PBE predicts that Mg5ZnO6 (C2/m) (+2% biaxial strain in the (001) plane) has a maximum first-shell bond length around zinc of 2.200 Å and a relative change in the (001) interplanar spacing of -0.880 %.
PBE gives Ni2RuGe (Fm-3m) (remark: without LO-TO splitting) an ω_max(Γ) of 186 1/cm.
PET-MAD-S 1.6 (machine-learned potential) predicts that ZnTiCl6 (R-3) has an E_f of -1.56 eV per atom.
PET-MAD-S 1.6+D3(BJ) (machine-learned potential) predicts that antimony tritelluride (R-3m) (+1% biaxial strain in the (0001) plane, other dimensions held) has a strain energy of 1.568 meV per atom and a half-trace of the in-plane stress tensor (compression negative) of 0.746 GPa.
HSE06@PBE predicts that Ge2SbBiS5 (P3m1) has a computed E_gap of 0.85 eV.
PET-OMat-S (machine-learned potential) predicts that Ti2V2Si3Ni (Pm) has an isotropic shear modulus μ (Hill approximation) of 80.49 GPa, an E_Hill of 206.8 GPa, a Poisson's ratio νH in the Hill approximation of 0.285, a polycrystalline P-wave velocity of 7.252 km/s, a vt (polycrystal) of 3.979 km/s and a Debye temperature from elastic constants of 549.2 K.
GW (G₀W₀@PBE) gives Al4SeS3 (Pm) a computed minimum direct band gap of 2.903 eV.
PBEsol predicts that CoNi3Cu8 (Pm-3m) has a N(E) within ~0.4 eV of EF of 0.912 states/eV per atom, a spin polarization ratio near the Fermi energy of -29.96 % and a largest local magnetic moment (spin contribution) of 1.557 Bohr magnetons.
PBEsol gives MgZn5O6 (P3m1) (-2% uniaxial strain along [1-100]) a strain energy of 1.907 meV per atom.
PBE gives K4SnS4 (P-43m) (remark: doubtful) a hole effective mass (harmonic mean over directions) of 6.155 m₀.
PBEsol gives W3Mo5N8 (P3m1) (+3% biaxial strain in the (0001) plane) (remark: doubtful: the average over energy may be far from the value at the Fermi level itself, and can even change the other way) a N(E) within ~0.4 eV of EF of 0.387 states/eV per atom.
PBE gives Ta2O5 (Cmmm) (+3% uniaxial strain along [100], other dimensions held) a mean NN distance of 1.971 Å, a minimum first-shell distance around O of 1.933 Å and a maximum first-shell bond length around oxygen of 2.222 Å.
r2SCAN gives B2 RhAl (Pm-3m) a bulk modulus of 216 GPa.
optB88-vdW predicts that MnNi (Amm2) (+3% uniaxial strain along [010]) has a magnetic moment of 0.00 μB/atom.
PBE predicts that GeSiC2 (P-4m2) (-0.75% biaxial strain in the (001) plane) (remark: without LO-TO splitting) has an ω_max(Γ) of 774 1/cm.
PET-OMat-S (machine-learned potential) predicts that Ni3Ga2Sb2 (C2/m) (+3% uniaxial strain along [100]) has a V/N of 17.3 A^3/atom.
In experiments on unstrained Nb2O5 (phase not stated), the band gap is 3.48 eV. PBE predicts that R-niobia (+2% uniaxial strain along [100], other dimensions held) has a computed E_gap of 2.13 eV.
PBEsol gives CrMoN2 (P-3m1) a lowest ω_opt(Γ) (< 0 if imaginary) of 183.8 1/cm.
When Pd2CuSn (cabriite) is measured, the density is 10.7 g/cm³. PBEsol gives Pd2CuSn (Pmm2) a density of 10.83 g/cm3, a mean NN distance of 2.711 Å, a lattice parameter a of 4.457 Å, a cell parameter along the b axis of 5.594 Å, a c-axis lattice parameter of 4.858 Å and a mean distance d_avg of the 12 nearest atoms from the Pd site of 2.782 Å.
LDA (VWN) predicts that a two-dimensional crystal of SnZrSe4 has a N(E) within ~0.2 eV of EF of 0.209 states/eV per atom.
LDA gives L11 NiCu a V/N of 10.4 A^3/atom.
PBEsol predicts that B2 nickel monoaluminide (-1.6% biaxial strain in the (111) plane) has a lowest ω_opt(Γ) (< 0 if imaginary) of 294.4 1/cm.
LDA gives InGaPAs (R3m) (+1.5% biaxial strain in the (0001) plane) (remark: without LO-TO splitting) an ω_max(Γ) of 345 1/cm.
vdW-DF-cx gives HgPSe3 (C2/m) an E_f of -0.16 eV per atom.